Simulation summary

SbP$_{2}$O$_{6}$F$_{2}$ in P$\bar{3}$ / r2SCAN+rVV10 / formation energy from the elements: -2.19 eV per atom
YPbF$_{7}$ in P2$_{1}$ / DFT-r2SCAN / formation energy from the elements: -3.15 eV per atom